First-principles data

Calculations on an O atom (bonded to 3 Ga; 2.72 Å from the defect) at an O vacancy holding one H (charge +1; as H on metal; the missing O was bonded to 1 In and 2 Ga; nearest metals Ga at 1.7 Å, In at 2.2 Å, Ga at 2.8 Å, Ga at 3.0 Å and Ga at 3.3 Å) in amorphous In-Ga-O with In:Ga = 1:5 with r2SCAN (remark: such values missed their lab check; a learned potential made the glass; includes a lasting rearrangement of the glass) yield an oxygen-17 quadrupolar coupling C_Q of 5.40 MHz and a η (EFG) of 0.66.
With PW6B95-D3(BJ)//ωB97X-D3(BJ), we obtain for WO(CH3O)3Cl + CH3OH → WO(CH3O)4 + HCl (gas-phase protonolysis) (remark: the same calculation in ωB97M-V missed its lab check on activation energies; the saddle lies below the separated products) an activation enthalpy ΔH‡ at 298 K for the singlet pathway from isolated reactants of 0.9 kJ mol⁻¹.
With LDA, we obtain for magnesium- and tungsten-codoped wurtzite GaN, with 12.5% and 4.17% of cation sites occupied, respectively (no applied stress, one quasirandom Ga40Mg6W2N48 supercell, lowest-energy route found for polarity inversion of 48 f.u., path unconstrained) (remark: not checked against measurements) a ferroelectric switching barrier of 101.1 meV per formula unit.
With HISS, we obtain for a Si vacancy with added 3 H near the interface of nitrided SiO2 on 4H-SiC(11-20) (interface 1, 2.2 Å inside the 4H-SiC) (remark: one site in one model; a metastable level in HSE06; the defect moves or rebonds away from this site; includes a wider rearrangement of the stack; its depth differs with its charge; the same calculation in HSE06 missed its lab check) a +3/+2 CTL referenced to the 4H-SiC VBM of 0.59 eV.